With r2SCAN+rVV10, we obtain for an O atom (in C8H8O2Ru; bonded to C; accepting an H bond from O; one of 2 alike) of the adsorbed product of the step Ru(chd)(CO)3 → Ru(chd)(CO)2* + CO (chd = 1,3-cyclohexadiene) on (101) surface of α-cristobalite SiO2 with a single-silanol density of 4.9 nm⁻² (adsorbate coverage of 0.61 per nm²) (remark: the product may have lower forms) a length of the O–C bond of 1.16 Å, a H-bond distance as acceptor, measured to the H on the donor O of 2.11 Å and a vertical distance above the highest heavy atom of the adsorbate-free surface of 0.9 Å.